First-principles data

formula; symmetry; functional; result
Rb3Cd2SnF9; P-3m1; DFT-r2SCAN; splitting of the top two valence bands 2.87 eV
monoclinic NbO₂F; No. 9; r2SCAN shifted to the HSE06 gap; "RI at 589 nm (along b) 1.88; n (E ∥ c, λ = 589 nm) 2.05; refractive index at 589 nm normal to the bc plane 2.25"
tetragonal barium dysprosium palladium oxide (BaDy₂PdO₅); No. 127; DFT-r2SCAN; CBM effective mass 3.30 m_e
monoclinic tin fluoride (SnF₃); No. 15; r2SCAN shifted to the HSE06 gap; "static refractive index n(0) 1.62; high-frequency dielectric constant ε_∞ 2.62; 589 nm refractive index 1.65; long-wavelength birefringence 0.025; birefringence value (Δn) at λ = 589 nm 0.029; Abbe number (ν_d) 31"
RbBe2(BO3)F2; R-3c; DFT-r2SCAN; "B/G 1.42; longitudinal acoustic velocity 6.06 km/s; speed of sound (transverse waves) 3.65 km/s; Debye-averaged speed of sound 4.04 km/s; Debye temperature θ_D 518 K; κ_min 1.4 W m-1 K-1"
cubic Ta-Nb-Ru compound Ta₂NbRu; No. 225; DFT-r2SCAN; "reflectance (λ = 450 nm) 59 %; reflectance (λ = 550 nm) 58 %; reflectance (λ = 633 nm) 63 %; reflectance (λ = 650 nm) 64 %"
monoclinic Ag₂Ni₂AsO₆; No. 12; r2SCAN+U; "ρλ along the worst axis 73.8 ×10⁻¹⁶ Ω m²; current spin polarisation P 100 %"
trigonal titanium niobium tin nitride (Ti₃NbSn₂N₂); No. 156; DFT-r2SCAN; "mean Bader atomic volume of titanium 10.0 Å³; mean Bader atomic volume of niobium 14.4 Å³; mean Bader atomic volume of tin 25.2 Å³; mean Bader atomic volume of nitrogen 11.6 Å³"
rhombohedral potassium thallium rhodium fluoride (K₂TlRh₃F₁₂); No. 166; DFT-r2SCAN; "basal-plane hole effective mass 17 m_e; effective hole mass along the crystallographic c axis 4.1 m_e"
orthorhombic Ca-Zn compound CaZn₃; No. 62; DFT-r2SCAN; "hyperbolic window width 0.00 eV; mean imaginary dielectric constant ε₂ due to interband transitions at wavelengths of 800 to 2500 nm 46"
orthorhombic Sc-Rh-In compound Sc₂Rh₂In; No. 71; DFT-r2SCAN; volume per atom 18.6 Å³ per atom
tetragonal gallium bismuth arsenide (Ga₂BiAs); No. 122; r2SCAN+rVV10; "shear modulus 34.8 GPa; E-modulus 86.9 GPa; transverse contraction ratio 0.25; theoretical density 6.60 g/cm³; bulk modulus (K) 57.3 GPa; A^U 0.48"
hexagonal Gd-Sn compound Gd₅Sn₃; No. 193; DFT-r2SCAN; calculated VBM–CBM gap 0.00 eV
cubic Li-Ti-Ni-Al compound LiTiNiAl; No. 216; DFT-HSE06; "calculated smallest valence-to-conduction band separation at the same k-point 1.53 eV; calculated E_gap with SO coupling 1.09 eV"
orthorhombic copper indium oxide (Cu₃InO₆); No. 65; DFT-r2SCAN; "elastic modulus c11 341 GPa; elastic modulus c12 140 GPa; elastic modulus c13 117 GPa; elastic modulus c22 364 GPa; elastic modulus c23 125 GPa; elastic modulus c33 264 GPa"
rhombohedral Hf-Co-Zn compound Hf₃Co₈Zn; No. 160; DFT-r2SCAN; "net magnetization 0.69 T; spin polarization ratio at the Fermi level -55 %"
trigonal Bi₂Ge₂S₅; No. 164; r2SCAN+rVV10; B_0 42 GPa
tetragonal lithium indium gallium sulfide (Li₂InGaS₄); No. 82; DFT-HSE06; calculated VBM–CBM gap 3.68 eV
trigonal PbCrIO₆; No. 149; DFT-r2SCAN; "number of 5p electrons per iodine atom in filled states 1.5; occupied I 5p band center relative to the valence band maximum -7.31 eV; number of 2p electrons per oxygen atom in filled states 4.9; occupied O 2p band center relative to the valence band maximum -3.71 eV"
orthorhombic SiSeS; No. 46; r2SCAN+rVV10; CBM effective mass 0.88 m_e
tetragonal aluminum vanadium oxide (AlV₂O₄); No. 141; r2SCAN+U; "mean Bader atomic volume of aluminum 3.6 Å³; mean Bader atomic volume of vanadium 8.3 Å³; mean Bader atomic volume of oxygen 12.6 Å³"
triclinic Nb-V-W compound NbV₆W₂; No. 2; DFT-r2SCAN; "closest V–V contact distance 2.57 angstrom; minimum V–W interatomic distance 2.61 angstrom; minimum Nb–V interatomic distance 2.65 angstrom"
orthorhombic silver antimonide (Ag₅Sb); No. 38; DFT-r2SCAN; volume per atom 19.0 Å³ per atom
orthorhombic Ba-Ga compound BaGa; No. 62; DFT-r2SCAN; "closest Ga–Ga contact distance 2.55 angstrom; minimum Ba–Ga interatomic distance 3.38 angstrom"